Computed values

| compound | space group | system | theory | formation energy [eV per atom] | experiment |
|---|---|---|---|---|---|
| Rb₄Au₇Tl₂ | R3̄m, No. 166 | - | r2SCAN | -0.28 | - |
| fluorite-type strontium bromide | - | - | r²SCAN+rVV10 | -2.40 | SrBr2 (P4/n): formation enthalpy -171 kcal/mol (298 K) |
| K₂NiH₂ | Fdd2, No. 43 | - | r2SCAN | 0.02 | - |
| Cu2NbCl7 | P1 | - | r²SCAN+D4 | -1.18 | - |
| BaPd2Sn2 | P4/nmm | - | r2SCAN | -0.75 | - |
| SbAsO₃ | Pbca, No. 61 | - | r²SCAN+rVV10 | -1.36 | - |
| BaPd₂P₂ | P4/mmm, No. 123 | - | r2SCAN | -0.90 | - |
| Pd₅TlSe | P4/mmm, No. 123 | - | r2SCAN | -0.26 | - |
| K₃BiOSe₃ | R3m, No. 160 | - | r2SCAN | -1.06 | - |
| tellurium dioxide (TeO₂) | P2₁, No. 4 | no spin | r²SCAN+rVV10 | -1.10 | TeO2 (P41212): formation enthalpy -322.4 kJ/mol (298 K) |
| BaAuSi₃ | I4mm, No. 107 | - | r2SCAN | -0.38 | - |
| K₂PbH₂S₃ | P1, No. 1 | - | r²SCAN+rVV10 | -0.82 | - |
| PaNS | P4/nmm, No. 129 | - | r²SCAN+D4 | -2.17 | - |
| LiSrP | Pnma, No. 62 | - | r²SCAN+rVV10 | -1.16 | - |
| La₁₀Dy₂Al₃Sn | Pmm2, No. 25 | - | r2SCAN | -0.32 | - |
| La₂Mg₂BeSi₃ | Amm2, No. 38 | - | r2SCAN | -0.57 | - |